Task: estimate the r2SCAN+rVV10 result for a surface Al atom (bonded to 6 Ru and 4 Al, and to Al of the adsorbate; 0.1 Å below the adsorbate-free surface's top heavy atom) beside intact adsorbed AlMeCl2 on clean RuAl(110) (1.00 nm⁻² coverage) (remark: at best metastable, as a reacted form is lower).
Answer: Al-Ru bond length (min) 2.51 Å, Al-Ru bond length (max) 2.61 Å, length of the shortest aluminum–aluminum bond 2.85 Å, largest bond length d(Al–Al) 2.99 Å and length of the Al–Al bond to the adsorbate 2.73 Å